DFT results

When a 2D slab of MoTlOI4 [C2] (layer count 2) is calculated with rVV10 (remark: not the ground state), the max. atomic spin moment ms is 0.484 Bohr magnetons.
When BaMnP2Se8 [P-3] is calculated with HLE17, the max. atomic spin moment ms is 3.906 Bohr magnetons.